DFT results

With RPBE on r2SCAN+rVV10 geometries, we obtain for a shorted capacitor of tetragonal (P4mm) PbTiO3 (001) between RuO2-ended SrRuO3(001) electrodes (17 cation planes thick, ending in PbO, cubic perovskite SrRuO3 strained to fit the film, abrupt single-domain model, with Sr in place of all the outermost cations at its top interface, polarized away from the top interface) (remark: the same calculation in HSE06 missed its lab check; sensitive to spin; a band edge is near the Fermi level in r2SCAN+rVV10, so carriers may spill into the film) an electron Schottky barrier height with polarization pointing away from the interface of 1.38 eV, an electron injection barrier at the electrode to which the polarization points of 0.04 eV, a hole SBH at the interface on the tail side of the polarization vector of 0.31 eV and a φ<sub>Bp</sub> at the interface where P points from the film into the electrode of 1.65 eV.
With PBEsol on r2SCAN+rVV10 geometries, we obtain for a short-circuited Cu(111)/wurtzite AlN(0001)/Cu(111) capacitor (ferroelectric: 8 cation layers, single domain, electrodes: FCC Cu strained to the ferroelectric, interfaces: abrupt) (remark: the same calculation in HSE06 missed its lab check) an electron Schottky barrier height with polarization pointing away from the interface of 2.69 eV, an electron injection barrier at the electrode to which the polarization points of 2.32 eV, a hole SBH at the interface on the tail side of the polarization vector of 1.52 eV and a φ<sub>Bp</sub> at the interface where P points from the film into the electrode of 1.89 eV.